Simulation summary

BaTeF6 (Fdd2), -1% uniaxial strain along [010]
functional: r²SCAN
electron effective mass: 3.56 electron masses